Computed values

Calculations on the (111) surface of Ag3Ge5P6 (I-43m) with r²SCAN (remark: may be polar) yield a surface energy σ of 0.91 J/m².